| formula | symmetry | system | method | result |
|---|---|---|---|---|
| NbMoN | P4/nmm | - | DFT (PBEsol) | wavenumber of the lowest-lying optical phonon at the Brillouin zone centre (negative if imaginary) 143.0 cm⁻¹; ρab (phonon-limited, 300 K) 9.544 μΩ cm; c-axis ρe-ph at 300 K 41.28 μΩ cm; λe-ph 0.449; electronic mean free path at T = 300 K 13.06 nm |
| CaRhN | P4_2/mmc | - | DFT (PBEsol) | wavenumber of the lowest-lying optical phonon at the Brillouin zone centre (negative if imaginary) 89.25 cm⁻¹ |
| AgInTe2 | I-42d | at 2 GPa | HSE06 hybrid DFT | wavenumber of the lowest-lying optical phonon at the Brillouin zone centre (negative if imaginary) 26.62 cm⁻¹ |
| SrAgP | P-6m2 | - | DFT (PBEsol) | wavenumber of the lowest-lying optical phonon at the Brillouin zone centre (negative if imaginary) 112.2 cm⁻¹ |